{"compound": "UCoH6", "space_group": "R-3m, rhombohedral", "method": "HSE", "theoretical smallest direct band-gap energy Eg,dir [eV]": 0.45}
{"compound": "K2As3", "space_group": "Fmmm", "method": "r²SCAN+rVV10", "theoretical smallest direct band-gap energy Eg,dir [eV]": 0.65}
{"compound": "Fr2NbI2Br4", "space_group": "I4/mmm, tetragonal", "method": "HSE", "theoretical smallest direct band-gap energy Eg,dir [eV]": 1.15}
{"compound": "RbCrMo2O8", "space_group": "P-3m1, trigonal", "method": "HSE", "theoretical smallest direct band-gap energy Eg,dir [eV]": 4.34}
{"compound": "Cs2CdFe(CN)6", "space_group": "Fm-3m", "method": "r²SCAN", "theoretical smallest direct band-gap energy Eg,dir [eV]": 4.73}
{"compound": "AsTeBr", "space_group": "P3m1", "method": "HSE", "theoretical smallest direct band-gap energy Eg,dir [eV]": 1.49, "theoretical energy gap including spin-orbit interaction [eV]": 1.20, "theoretical smallest direct gap including spin–orbit coupling (SOC) [eV]": 1.29}
{"compound": "Cs3Be2PaO6", "space_group": "P-3m1, trigonal", "method": "HSE", "theoretical smallest direct band-gap energy Eg,dir [eV]": 4.35, "theoretical energy gap including spin-orbit interaction [eV]": 4.35, "theoretical smallest direct gap including spin–orbit coupling (SOC) [eV]": 4.35}
{"compound": "Li2PtTeO6", "space_group": "Pnn2, orthorhombic", "method": "HSE", "theoretical smallest direct band-gap energy Eg,dir [eV]": 3.49, "theoretical energy gap including spin-orbit interaction [eV]": 3.50, "theoretical smallest direct gap including spin–orbit coupling (SOC) [eV]": 3.50}
{"compound": "BaAgAuSe2", "space_group": "Cmme, orthorhombic", "method": "HSE", "theoretical smallest direct band-gap energy Eg,dir [eV]": 1.45, "theoretical energy gap including spin-orbit interaction [eV]": 1.26, "theoretical smallest direct gap including spin–orbit coupling (SOC) [eV]": 1.38}
{"compound": "K2Yb2BiP", "space_group": "P4mm, tetragonal", "method": "HSE", "theoretical smallest direct band-gap energy Eg,dir [eV]": 1.40, "theoretical energy gap including spin-orbit interaction [eV]": 0.91, "theoretical smallest direct gap including spin–orbit coupling (SOC) [eV]": 0.94}
{"compound": "PdP3O9", "space_group": "P-1", "method": "HSE", "theoretical smallest direct band-gap energy Eg,dir [eV]": 2.65}
{"compound": "W4PCl11", "space_group": "P1, triclinic", "method": "HSE", "theoretical smallest direct band-gap energy Eg,dir [eV]": 1.33}